Computed values

We ran LDA on the (10-10) surface of Co2NiSi6 (P-3m1) (13.1 Å film) and found that its density of states within about 0.2 eV of the Fermi energy is 0.369 states/eV per atom. When orthorhombic W3Ag (Cmmm, No. 65) is calculated with PBEsol, the density of states within about 0.2 eV of the Fermi energy is 0.605 states/eV per atom and the Fermi velocity averaged over the Fermi surface is 5.435 10⁵ m/s. We ran PBEsol on the orthorhombic Nb3MoCo2(110) surface (Fmm2, No. 42) (8.5 Å thick film) and found that its density of states within about 0.2 eV of the Fermi energy is 1.155 states/eV per atom. We ran PBE on the orthorhombic Zr2VCoH6(010) surface (Amm2, No. 38) (3.6 Å thick film) and found that its density of states within about 0.2 eV of the Fermi energy is 0.479 states/eV per atom, its spin polarization near the Fermi level is -5.83 % and its max. atomic spin moment m_s is 0.834 μ_B. When the C40 niobium disilicide(0001) surface (4.4 Å thick film) is calculated with PBEsol, the density of states within about 0.2 eV of the Fermi energy is 0.558 states/eV per atom. We ran PBEsol on the rhombohedral RuCu(10-10) surface (R-3m, No. 166) (3.8 Å thick film) and found that its density of states within about 0.2 eV of the Fermi energy is 1.520 states/eV per atom. We ran r2SCAN+rVV10 on rhombohedral VWCN (R3m, No. 160) and found that its density of states within about 0.2 eV of the Fermi energy is 0.424 states/eV per atom and its Fermi velocity averaged over the Fermi surface is 4.722 10⁵ m/s. When the orthorhombic Nb2W(001) surface (Fmmm, No. 69) (20.6 Å thick film) is calculated with PBEsol, the density of states within about 0.2 eV of the Fermi energy is 0.891 states/eV per atom.